DFT results

At the RPBE level, a free-standing 2D crystal of ordered In0.5Ga0.5S (in-plane strain: +0.5%, biaxial) shows a CBM effective mass of 0.23 m_e.

At the DFT (PBE) level, Pb2TiSnO6 (lead titanium tin oxide) (space group No. 123) (pressure: 2.5 GPa) (remark: doubtful) shows a CBM effective mass of 0.74 m_e.

At the LDA+U level, Ge2CO2 (space group No. 119) shows a CBM effective mass of 0.25 m_e.

According to DFT (PBEsol), ordered ZnSe0.6Te0.4 (space group No. 44) (uniaxially strained by -1% along [001]) has a CBM effective mass of 0.09 m_e.

At the DFT (PBEsol) level, Al2GeSiO7 (space group No. 8) shows a CBM effective mass of 0.44 m_e.

At the rev-vdW-DF2 level, Sn2SiS4 (space group No. 14) (uniaxially strained by +3% along [010]) (remark: doubtful) shows a CBM effective mass of 0.81 m_e.

At the DFT (PBEsol) level, cubic barium metatitanate (space group No. 221) (under +1.5% shear between [001] and [110]) shows a CBM effective mass of 0.56 m_e. Measurements on unstrained BaTiO3 (P4mm) find an electron mass of 6.5 m_e.

At the DFT (PBE) level, NaLaHf2O6 (sodium lanthanum hafnium oxide) (space group No. 121) (+2% equibiaxial strain in (110)) shows a CBM effective mass of 1.51 m_e.

At the r2SCAN meta-GGA level, Y6InAlN8 (yttrium indium aluminum nitride) (space group No. 12) (remark: doubtful) shows a CBM effective mass of 0.34 m_e.

According to mBJ, InScO3 (space group R3m) has a CBM effective mass of 0.42 m_e.

At the PBE+D3(BJ) level, HfPtS2Se2 (space group P2/m) (remark: doubtful) shows a CBM effective mass of 0.46 m_e.

According to optB88-vdW, Ge4S3Se5 (space group C2) (+2% biaxial strain in the (001) plane, other dimensions held) (remark: doubtful) has a CBM effective mass of 0.84 m_e.